First-principles data

Formula & Space group & Case & Theory & Remark & E$_f$ [eV per atom] \\
\hline
ReCoSi & P$\bar{6}$2m & - & WC & doubtful: it includes the strain energy of another functional's geometry & -0.36 \\
TiRh$_3$B & Pm$\bar{3}$m & - & RPA@r2SCAN & - & -0.50 \\
Rh5NiCu4 & P3m1 & - & DFT-PBEsol & - & 0.09 \\
CoAuAg$_4$Sn$_6$ & P$\bar{3}$m1 & - & DFT-r2SCAN & - & 0.07 \\
Zr$_3$Co$_2$Sn$_3$ & P$\bar{6}$2m & - & DFT-r2SCAN & - & -0.38 \\
Cs$_2$KRbS$_6$ & Cm & - & DFT-PBEsol & - & -0.86 \\
Ni$_3$Pt$_5$Si$_4$ & I$\bar{4}$2m & I$\bar{4}$2m ordered phase, 58% dissimilar pairs & DFT-HSE06 & doubtful: it includes the strain energy of another functional's geometry & -0.68 \\
Ti$_3$NbFe$_2$ & P4/mmm & - & RPA@r2SCAN & - & -0.20 \\
Cd$_5$S$_2$SeTe$_2$ & R$\bar{3}$m & - & DFT-r2SCAN & - & -0.53 \\
CoAuInSb & P2/m & - & DFT-PBEsol & - & -0.04 \\
MnFe$_2$PdCo$_2$ & P4mm & - & SevenNet-l3i5 (machine-learned potential) & - & -0.05 \\
La2Pd & R-3m & - & DFT (LDA) & doubtful: it includes the strain energy of another functional's geometry & -0.39 \\